crystal, system, theory, length of the breaking Mo-F bond in the transition state [Å], "ν‡ (magnitude of the imaginary frequency, fixed slab) [cm^-1]", net Bader charge of the adsorbate at the transition state [e], ΔE_ZPE‡ for the forward reaction [eV]
MoF5(ads) → MoF4(ads) + F(ads) on Mo(110) at an Al precoverage of 14.3 nm⁻², periodic surface cell of 1.12 square nanometres, rev-vdW-DF2, 2.62, 71, -3.82, -0.01